Compound	Symmetry	System	Method	Remark	Result
Al3InB4As8	Cm, No. 8	-	MS-PBEl	-	DOS within ~0.4 eV of EF 0.079 states/eV per atom
AlMo14W	P4/mmm, No. 123	-	HSE12	-	DOS within ~0.4 eV of EF 0.402 states/eV per atom
AlCo2Si2	P-3m1, No. 164	vanadium atom occupying an Al lattice site, 1 in every 6 substituted	HSE06	-	DOS within ~0.4 eV of EF 0.183 states/eV per atom
Sn3AgRh4Sr2	P-4m2, No. 115	neutral missing Sn atom (VSn) (4-fold site), periodic cell with 30 atoms	r2SCAN+SOC	-	DOS within ~0.4 eV of EF 0.419 states/eV per atom
Si11C	P3m1, No. 156	As atom occupying a Si lattice site (AsSi) (site 4 of 11), 2.27% As substitution	LDA	-	DOS within ~0.4 eV of EF 0.117 states/eV per atom
Ba2ZnIn	I4/mmm	-	SCAN+rVV10	-	DOS within ~0.4 eV of EF 0.696 states/eV per atom
Sc5SeS4	R-3m, No. 166	Br atom occupying a Se lattice site (BrSe), 1 in every 4 substituted	HSEsol	-	DOS within ~0.4 eV of EF 0.426 states/eV per atom
CuMoTi6	I4/mmm, No. 139	neutral missing Cu atom (VCu), periodic cell with 32 atoms	r2SCAN+SOC	-	DOS within ~0.4 eV of EF 1.222 states/eV per atom
Pt4Rh4Ti3ScMg4	P-42m, No. 111	-	r2SCAN	-	DOS within ~0.4 eV of EF 0.524 states/eV per atom
AgNiCo3Nb	R3m, No. 160	-	LDA	-	DOS within ~0.4 eV of EF 1.135 states/eV per atom; spin polarization ratio near the Fermi energy -31.73 %; arithmetic mean of the Voigt and Reuss shear moduli 107.8 GPa; VRH Young's modulus 280.9 GPa; largest normal-mode wavenumber at the simulation cell's Brillouin-zone center 406.8 cm-1; maximum atom-resolved spin moment 0.609 μ_B
magnetite (Fe3O4)	Fd-3m	Re substituting for Fe (6-fold site), 16.7% Re	WC	doubtful	DOS within ~0.4 eV of EF 0.733 states/eV per atom; spin polarization ratio near the Fermi energy -83.84 %; total spin moment ms of the cell 19 μ_B; maximum atom-resolved spin moment 3.316 μ_B
tetragonal Fe2B	I4/mcm	Al substituting for B, 1 in 8	PBEsol	-	DOS within ~0.4 eV of EF 0.871 states/eV per atom; spin polarization ratio near the Fermi energy -9.72 %; maximum atom-resolved spin moment 1.826 μ_B
In2Mg5Sr	Immm, No. 71	Al atom occupying an In lattice site (AlIn), 1 in every 6 substituted	optB86b-vdW	-	DOS within ~0.4 eV of EF 0.396 states/eV per atom
L12 Ru3Nb	-	Pb atom occupying a Ru lattice site (PbRu), 1 in every 24 substituted	HSE06	-	DOS within ~0.4 eV of EF 0.765 states/eV per atom
AlGa3Zn4Ca2	P-4m2, No. 115	Li atom occupying a Zn lattice site (LiZn) (site 2 of 3), 1 in every 16 substituted	PBEsol	-	DOS within ~0.4 eV of EF 0.353 states/eV per atom
Ti3Co2Al3	P-62m	neutral Ti-on-Co antisite, 24-atom cell	HSE06	-	DOS within ~0.4 eV of EF 0.531 states/eV per atom